DFT results

Q: What does PBE0 give for the P-P pair (P_Si–P_Si) in β-silicon nitride (#176) (remark: some electrons of P_Si–P_Si(-4) may be the host's own; P_Si–P_Si(-4) may not be converged; some electrons of P_Si(-3) may be the host's own)?
A: The pairing energy (isolated defects minus complex) for (P_Si-P_Si)[4−] from P_Si[3−] + P_Si[−] is -0.39 eV.

Task: estimate the DFT-r2SCAN result for the (0001) surface of niobium gallium carbide (#160) (terminated by Ga over Nb and C).
Answer: electron work function 4.3 eV

Q: What does r2SCAN with HSE06 band edges give for N at the S position (N_S) in Ga2SiS (#122)?
A: The (0/−) charge transition level above the VBM is 0.04 eV and the (0/−) charge transition level below the CBM is 2.07 eV.

Q: What does DFT-r2SCAN give for the (111) surface of Ni2MgSb (#225) (terminated by Mg over Ni)?
A: The electron work function is 3.4 eV.